Computed values

Task: estimate the RPBE//r2SCAN+rVV10 result for the reaction H2(g) + CH3* → H* + CH4(g) (exchange with a surface group; the molecule's H atom bonds to the surface group's C atom, and the rest of the molecule stays on the surface) at a surface Ga atom at the trench's edge on otherwise clean GaAs(001)-β2(2×4) surface (H bonded to a neighbouring As, A = 2.55 nm² per cell) (remark: not checked against measurements).
Answer: reaction energy from separated reactants to separated products 0.02 eV, best-site reaction energy including product desorption, from separated reactants to separated products (best of the sites found) -0.44 eV, reaction energy to the adsorbed product state, referenced to the separated reactants, before desorption 0.14 eV and desorption energy of the gaseous product -0.12 eV